orthorhombic Sc<sub>3</sub>RuGa<sub>2</sub>AlZn<sub>2</sub> [#38]; SG4; electronic DOS in a window of about ±0.4 eV centered on the Fermi energy 0.753 states/eV per atom; alloy formation enthalpy from the P-62m parent compounds Sc<sub>3</sub>RuGa<sub>2</sub>Al<sub>3</sub> and Sc<sub>3</sub>RuGa<sub>2</sub>Zn<sub>3</sub> 0.095 meV/atom